Simulation summary

Within r2SCAN meta-GGA, Yb2CdO2(SO4) [P-1] is found to have a ρλ along the worst axis of 354 ×10⁻¹⁶ Ω m² and a charge-current spin polarization P_j of -100 %.